Computed values

Formula & Symmetry & Functional & E$_{form}$ [eV atom⁻¹] \\
\hline
Sc6GeTe2S3 & C2 & r²SCAN & -1.64 \\